First-principles data

[rev-vdW-DF2] CH3CH2CHCH2* → CH3CHCHCH2* + H* on Ru(10-11) (remark: this method missed its lab check): activation energy (E_a) relative to the adsorbed reactant state = 0.13 eV, E_a,app (from the gas-phase reactant) = -1.61 eV
[rev-vdW-DF2] *Ni(CH2CHCH2) → *Ni(CH2CHCH) + *H on the Al/Ni-terminated NiAl(110) facet (remark: this method missed its lab check): activation energy (E_a) relative to the adsorbed reactant state = 1.24 eV
[r2SCAN+rVV10//rev-vdW-DF2] transfer of one Cl atom from adsorbed cyclo[CH(SiCl2)CHCHCHCH] to the surface, giving cyclo[CH(SiCl)CHCHCHCH]*, on the silicon-terminated (111) facet of NiSi2 (remark: the same calculation in rev-vdW-DF2 missed its lab check): activation energy (E_a) relative to the adsorbed reactant state = 0.98 eV
[rev-vdW-DF2] *SiH3N(CH3)2 → *SiH2N(CH3)2 + *H on the Co/Si-terminated CoSi(100) facet (remark: this method missed its lab check; it probably has a faster way to split): activation energy (E_a) relative to the adsorbed reactant state = 0.07 eV, E_a,app (from the gas-phase reactant) = -1.98 eV
[rev-vdW-DF2] the reaction cyclo[CH2CH2CH2CHCHCH]* → chd* + H* on Si-terminated C54-TiSi2(111), chd: 1,3-cyclohexadiene (remark: this method missed its lab check): activation energy (E_a) relative to the adsorbed reactant state = 0.95 eV
[RPBE//rev-vdW-DF2] reaction N2* → 2 N* on Al-terminated γ-TiAl(110): activation energy (E_a) relative to the adsorbed reactant state = 0.27 eV, E_a,app (from the gas-phase reactant) = 0.01 eV
[RPBE//rev-vdW-DF2] SiFI(a) → SiI(a) + F(a) on the Si-terminated (10-12) face of NbSi2 (remark: the surface itself rearranges): activation energy (E_a) relative to the adsorbed reactant state = 0.45 eV
[RPBE//rev-vdW-DF2] NHNH* decomposition to NHN* + H* over Mo/N-terminated β-Mo2N(001): activation energy (E_a) relative to the adsorbed reactant state = 1.11 eV, E_a,app (from the gas-phase reactant) = -1.43 eV
[optB88-vdW//rev-vdW-DF2] dissociation step *CHCHCCO → *CHCHC + *CO on the (111) facet of Ir (remark: the same calculation in rev-vdW-DF2 missed its lab check): activation energy (E_a) relative to the adsorbed reactant state = 0.36 eV
[RPBE//rev-vdW-DF2] the reaction CH3CH(CH3)NCHCNC(CH3)CH3* → CH3CH(CH3)NCHCNC(CH2)CH3* + H* on Ni(111): activation energy (E_a) relative to the adsorbed reactant state = 1.24 eV
[rev-vdW-DF2] NHN* → NH* + N* on Mo(111) (remark: this method missed its lab check): activation energy (E_a) relative to the adsorbed reactant state = 0.08 eV
[RPBE//rev-vdW-DF2] the reaction CH2CHCH* → CHCHCH* + H* on Al/Co-terminated CoAl(110): activation energy (E_a) relative to the adsorbed reactant state = 0.54 eV
[rev-vdW-DF2] decomposition of adsorbed Al(CH3CH(CH2)CH3)Br2 to adsorbed AlBr2 and CH3CH(CH2)CH3 on aluminum-terminated Al3Ti(110) (remark: this method missed its lab check): activation energy (E_a) relative to the adsorbed reactant state = 0.43 eV, E_a,app (from the gas-phase reactant) = -1.58 eV
[r2SCAN+rVV10//rev-vdW-DF2] elementary step CH2CHCH* → CHCHCH* + H* on the Ni-terminated (100) surface of δ-Ni2Si (axes b < a < c) (remark: the same calculation in rev-vdW-DF2 missed its lab check): activation energy (E_a) relative to the adsorbed reactant state = 0.56 eV
[r2SCAN+rVV10//rev-vdW-DF2] W(CO)2(ads) → W(CO)(ads) + CO(ads) on Si-terminated t-WSi2(112) (remark: the same calculation in rev-vdW-DF2 missed its lab check; the top lies below the separated reactants or products): activation energy (E_a) relative to the adsorbed reactant state = 1.45 eV
[RPBE//rev-vdW-DF2] CH3CHNCH3(a) → CH3CNCH3(a) + H(a) on the Al-terminated (100) face of RuAl: activation energy (E_a) relative to the adsorbed reactant state = 0.35 eV, E_a,app (from the gas-phase reactant) = -0.17 eV